First-principles data

Crystal  Symmetry  Case  Theory  Remark  Result
CsBrF2  P6_3/mmc  -  PBEsol  doubtful  harmonic mean of the directional hole effective masses 3.240 m0
ZrCuPdAl  F-43m  -  LDA  -  ΔEf -0.63 eV per atom
Ti2Sn2TeS3Se4  P1  -  HSE06  doubtful: it includes the strain energy of another functional's geometry  mixing energy relative to TiSnS2Se2 and TiSnTe2Se2 in the C2 structure 3.744 meV atom⁻¹
SrAgCuGe2  I-4m2  -  r2SCAN  -  softest optical mode frequency at q = 0 (negative if unstable) 55.07 cm-1
Y2RuP  Amm2  -  PBEsol  without LO-TO splitting  maximum zone-center phonon frequency (no LO-TO splitting) 323 cm-1
CuZnHgBS4  I-4  -  HSE06  -  calculated energy band gap 1.92 eV
In5PAs2Sb2  C2/m  +4.5% shear strain between [001] and [010]  r2SCAN  -  mean NN distance 2.804 angstrom; smallest first-neighbour distance of antimony 2.932 angstrom; maximum distance from Sb to its first-shell neighbors 3.222 angstrom
Si6CSn2Ge3  C2  +1.6% biaxial strain in the (001) plane  SevenNet-0 (machine-learned potential)  -  mean atomic volume 21.2 A^3/atom
B19 WIr  -  +0.8% biaxial strain in the (001) plane  r2SCAN  without LO-TO splitting  maximum zone-center phonon frequency (no LO-TO splitting) 185 cm-1
Mo2SSe2Te  R3m  -  rVV10  -  mean atomic volume 21.7 A^3/atom
MgCaO2  R-3m  -  r²SCAN+D3(BJ)  without LO-TO splitting  maximum zone-center phonon frequency (no LO-TO splitting) 537 cm-1
Rb2Zn2OS2  C2/m  -  HISS  -  calculated energy band gap 4.15 eV
A15 V3Sn  Pm-3n  -  HSE06  -  N(E) within ~0.4 eV of EF 0.871 states/eV per atom
In2SnSe5  P1  -  LDA  -  mean atomic volume 30.5 A^3/atom
Ga2Al4P5As  P3m1  -  PBEsol  -  mean atomic volume 20.7 A^3/atom
InAl2Sb3  Imm2  -  PBEsol  -  harmonic mean of the directional hole effective masses 0.130 m0; Hill-averaged shear modulus GH 25.99 GPa; VRH-averaged elastic modulus E 66.45 GPa; Hill-averaged Poisson ratio 0.279; empirical-model Hv 3.924 GPa